{"formula": "SrCa5Ag6", "sg": "P2/m, monoclinic", "xc": "r2SCAN", "N(E) within ~0.4 eV of EF [states/eV per atom]": 0.661}
{"formula": "Al2C", "sg": "P63/mmc, hexagonal", "xc": "vdW-DF3-opt2", "N(E) within ~0.4 eV of EF [states/eV per atom]": 0.053}
{"formula": "Ag7Cu", "sg": "Fm-3m, cubic", "xc": "TM", "N(E) within ~0.4 eV of EF [states/eV per atom]": 0.280}
{"formula": "Co3N", "sg": "P6322", "case": "Fe substituting for Co, 1 in 18", "xc": "r2SCAN", "N(E) within ~0.4 eV of EF [states/eV per atom]": 0.886, "spin polarisation in the vicinity of the Fermi level [%]": -62.24, "total magnetic moment per cell [μB]": 23.61, "max. atomic spin moment ms [μB]": 2.871}